Calculated properties

formula & case & functional & remark & formation energy at the most stable site (charge +1) [eV] & formation energy at the most stable site (charge -1, counting only the hydride at -1) [eV] \\
\hline
H_i defect in amorphous In-W oxide, cation ratio In:W = 5:1 & sample mean, E$_F$ at the conduction-band edge, referenced to ½H$_2$ & r2SCAN & a learned potential made the glass; not checked against measurements; single trapped electrons weren't searched, and may be lower in hybrids & -1.05 & 0.57 \\